Simulation summary

When a Hf_Ga center in zinc-blende GaAs (charge +1, atom: As with 4 Ga at 2.45 to 2.46 Å, 4.7 Å from the defect) is calculated with HSE06 ΔSCF on r2SCAN geometries (remark: such values missed their lab check; one k-point can split like atoms by about 0.3 eV), the core-level As 3d binding-energy shift (relative to the perfect crystal) is 0.22 eV. When an As atom (bonded to 1 Al at 2.42 Å, 1 As at 2.52 Å, 1 Ga at 2.64 Å and 1 In at 2.66 Å; 1.3 Å into the In0.5Ga0.5As from the interface) in a stack of Al2O3 on arsenic-terminated (001) In0.5Ga0.5As is calculated with r2SCAN ΔSCF on HSE06 geometries (remark: atoms' shifts narrowly missed their lab check; one small model of the interface; the alloy is an ordered stand-in), the core-level As 3d binding-energy shift (relative to the mean line inside the In0.5Ga0.5As) is 0.07 eV. When a nearest-neighbor C_As–H_i pair in CuAu-I ordered In0.5Ga0.5As (In and Ga in alternate (001) planes (the real alloy is mostly random), charge 0, atom: As with 2 Ga at 2.41 to 2.51 Å and 2 In at 2.65 to 2.66 Å, 3.4 Å from the defect) is calculated with HSE06 ΔSCF on r2SCAN geometries (remark: such values missed their lab check; one k-point can split like atoms by about 0.3 eV), the core-level As 3d binding-energy shift (relative to the perfect crystal) is 0.22 eV.